compound	space group	system	theory	remark	result	observed
sodium hydrosulfide	-	(100) film, thickness ≈ 11 Å, indices referred to the ordered cell, K substituted for the outermost Na	HSE06@PBE	-	electron affinity χ 0.90 eV	-
Ca2BrCl3	Pm	-	MS2	-	theoretical E_gap 5.55 eV	-
orthorhombic nickel monosilicide	Pnma, no. 62	(001) surface plane, 8.3 Å thick layer	DFT-r2SCAN	-	mean density of states in a window of roughly ±0.2 eV centred on E_F 0.434 states/eV per atom	-
Ga₂NP	R3m, no. 160	neutral Ga-on-P antisite defect, 28 atoms/cell	DFT-PBE	-	mean density of states in a window of roughly ±0.4 eV centred on E_F 0.166 states/eV per atom	-
Al₃Ga₂Sb₅	C2, no. 5	(100) surface plane, 19.4 Å thick layer	HSE06@PBE	-	ionization potential 4.83 eV	-
GaInS₂	P6̄m2, no. 187	neutral In-on-Ga antisite defect, 32 atoms/cell	PBE+D3(BJ)	-	average nearest-neighbor outward relaxation at the defect site 0.136 Å; max. displacement of host atoms 0.160 Å	-
NbBiSn₂O₆	R3, no. 146	sheet, 2L	rev-vdW-DF2	-	orientationally averaged effective hole mass (harmonic average) 0.741 m0	-
zinc iodide	P4₂/nmc, no. 137	sheet, 1-layer-thick film	HSE06@PBE	-	electron affinity χ 2.83 eV	-
Sn₄Ni₃	C2/m, no. 12	(110) surface plane, 7.8 Å thick layer	SevenNet-l3i5 (machine-learned potential)	-	specific surface energy 0.84 J/m^2	-
NiMnZr₁₂Te₄	P6̄2m, no. 189	-	DFT-PBE	-	enthalpy of formation -0.56 eV atom⁻¹	-
PbSn₂SiGe₄	Pm, no. 6	Bi on the Sn site (next to 4 Ge), 12.5% Bi substitution	DFT-r2SCAN	-	mean density of states in a window of roughly ±0.4 eV centred on E_F 0.195 states/eV per atom	-
MoVS₂Se₂	P3m1, no. 156	As on the S site (next to 3 Mo), substituted fraction x = 1/8	PBE+D3(BJ)	-	lattice parameter along the a axis 3.231 Å; c lattice constant 11.98 Å; doped-site bond distance d_avg, averaged over the 3 nearest neighbours 2.526 Å; per-atom volume change ΔV/V_0 -0.227 %	-
LiC₆	P6/mmm, no. 191	(101̄0) surface plane, 7.5 Å thick layer	PBE+D3	doubtful: it includes the strain energy of another functional's geometry	specific surface energy 4.02 J/m^2	-
WTaSi₄	C2/m, no. 12	Zr on the Ta site, substituted fraction x = 1/6	r2SCAN+rVV10	-	mean density of states in a window of roughly ±0.4 eV centred on E_F 0.234 states/eV per atom	-
Pb₄SSeTe₂	C2/m, no. 12	(010) surface plane, 11.0 Å thick layer	DFT-r2SCAN	-	electron affinity χ 4.17 eV	-
HfSTe	C2/m, no. 12	sheet, 1-layer-thick film	DFT (LDA)	doubtful	mean density of states in a window of roughly ±0.2 eV centred on E_F 0.166 states/eV per atom	-
TiZrHf₂O₈	Cmmm, no. 65	neutral Ti-on-Hf antisite defect, 24 atoms/cell	DFT-r2SCAN	-	average nearest-neighbor outward relaxation at the defect site -0.072 Å; max. displacement of host atoms 0.105 Å	-
Co₂SrAs₂	I4/mmm, no. 139	(101) surface plane, 7.4 Å thick layer	DFT-PBEsol	-	specific surface energy 1.04 J/m^2	-
TiSiGe	F222, no. 22	-	DFT-PBE	-	lattice parameter along the a axis 4.940 Å; length of lattice vector b 8.462 Å; c lattice constant 8.705 Å; density ρ 5.424 g/cc; mean nearest-neighbour distance 2.599 Å; smallest interatomic separation 2.598 Å	-
ZnMg₅O₆	Cmmm, no. 65	Au on the Mg site (site 3 of 3), substituted fraction x = 1/20	PW91	doubtful: it includes the strain energy of another functional's geometry	substitutional energy 7.75 eV	-
MoWS₄	P6̄m2, no. 187	-	PBE+D3(BJ)	-	lattice parameter along the a axis 3.151 Å; c lattice constant 12.10 Å	-
orthorhombic zinc silicon nitride	-	(100) surface plane, 7.9 Å thick layer	HSE06@PBE	-	theoretical minimum direct energy gap 3.442 eV	-
VNb₂TaO₁₀	P4̄, no. 81	-	DFT-PBEsol	-	lattice parameter along the a axis 6.846 Å; c lattice constant 4.054 Å	-
SnSi₄C₅	P3m1, no. 156	Bi on the Sn site, substituted fraction x = 1/4	DFT-PBE	-	substitutional energy 2.93 eV	-
AlSc₂N₃	C2/c, no. 15	(010) surface plane, 9.3 Å thick layer	vdW-DF-cx	-	ionization potential 3.96 eV	-
Sr₂BaO₃	P3̄m1, no. 164	(101̄0) surface plane, 6.4 Å thick layer	DFT-PBEsol	-	ionization potential 1.51 eV	-
Zn₂CdS₂Se	P3m1, no. 156	(112̄0) surface plane, 7.9 Å thick layer	vdW-DF	-	electron affinity χ 3.85 eV	-
CuZnSTe	R3m	(11-20) surface, 7.6 Å film	DFT-PBEsol	-	specific surface energy 0.45 J/m^2	-
In₂MgSb	Cm, no. 8	-	DFT-PBEsol	-	atomic volume 25.4 Å³/atom	-
Al3PAs2	I-4m2	(100) surface, 6.0 Å film	DFT-PBE	-	electron affinity χ 5.07 eV	-
theta-alumina	-	(110) surface plane, 5.7 Å thick layer	rigid-ion Morse (force field)	-	specific surface energy 2.60 J/m^2	Al2O3 (phase not stated): mean surface energy = 0.905 J/m² (face)
Al₁₂Ta	-	(001) film, around 8 Å in thickness	DFT-HSE06	doubtful: this k-mesh is coarse for a metal	E_vac − E_F 4.29 eV	-